Computed values

ωB97M-V//ωB97X-D3(BJ) predicts that the dissociation of isolated AuS⁻ to the Au⁻ + S limit (remark: not checked against measurements; unsure, as CCSD(T) disagrees; includes a large, rough spin-orbit shift) has an E_diss at 0 K of 3.06 eV.